Calculated properties

ωB97X-D3(BJ) run on gaseous GeF2(OH)2, name: difluorodihydroxygermane finished: germanium–fluorine distance (centre to ligand) = 1.719 Å, germanium–oxygen distance (centre to ligand) = 1.734 Å, F–Ge–F interatomic angle = 104 deg, smallest F–Ge–O bond angle = 109 deg, maximum F–Ge–O valence angle = 112 deg, O–Ge–O interatomic angle = 109 deg
B3LYP-D4/C-PCM run on first transition state in the aqueous cleavage of the Ge-F bond of Ge(OH)3-F by OH⁻, 3 further explicit waters, etchant at 1 mol/L, associative path; at this point: Ge-O forms and 2 H transfers finished: Ge(central)–F(leaving) bond length = 1.781 Å, unsigned wavenumber of the imaginary mode = 87 cm⁻¹, forming Ge–O bond distance = 2.762 Å, angle between the forming bond and the leaving-group bond = 169 deg
B3LYP-D4/C-PCM run on the first transition state in the aqueous cleavage of the Ge-F bond of Ge(OH)3-F by H2O2 (keeping its O-O bond), 3 further explicit waters, etchant at 1 mol/L, associative path; at this point: Ge-O forms finished: Ge(central)–F(leaving) bond length = 1.770 Å, unsigned wavenumber of the imaginary mode = 47 cm⁻¹, forming Ge–O bond distance = 2.889 Å, angle between the forming bond and the leaving-group bond = 174 deg
ωB97X-D3(BJ) run on gaseous GeFBr, name: bromofluorogermylene finished: germanium–fluorine distance = 1.750 Å, germanium–bromine distance = 2.325 Å, Br–Ge–F angle = 98 deg